Calculated properties

The (100) surface of Ba2Y2Ge2O (I4/mmm) (9.3 Å film) was studied in PBEsol, where its surface energy equals 0.9 J/m2.

Within rev-vdW-DF2, the (001) face of CsBH₄ (No. 216) (14.4 Å film) is found to have an IP of 6.5 eV.

Within EAM (force field), AuCo₈ (No. 139) (remark: without LO-TO splitting) is found to have an ω_max(Γ) of 267 cm-1.

Within HSE12s, CoFe₂ (No. 139) is found to have a computed electronic band gap of 0.0 eV.

Within r²SCAN+rVV10, a substitutional Cr impurity at the Al site (Cr_{Al}) in A15 AlV₃ (1 in 8) (remark: doubtful: it includes the strain energy of another functional's geometry) is found to have an energy of substitution of 0.5 eV.

A substitutional Al impurity at the Fe site (AlFe) in FePdCl₄ (No. 82) (1 in 4) was studied in r2SCAN, where its total magnetic moment per cell equals 11 Bohr magnetons and its maximum local spin moment equals 3.730 Bohr magnetons.

A substitutional Mn impurity at the Mo site (MnMo) in Rh₄Mo (No. 12) (1 in 6) was studied in HISS, where its density of electronic states g(E) within roughly 0.4 eV on either side of the Fermi level equals 0.678 states/eV per atom, its degree of spin polarisation around E_F equals 3.76 %, its total magnetic moment per cell equals 7.469 Bohr magnetons and its maximum local spin moment equals 4.339 Bohr magnetons.

Heusler GaNi₂Hf was studied in rMGGAC, where its density of electronic states g(E) within roughly 0.2 eV on either side of the Fermi level equals 0.660 states/eV per atom and its Fermi-surface average of v_F equals 3.517 10⁵ m/s.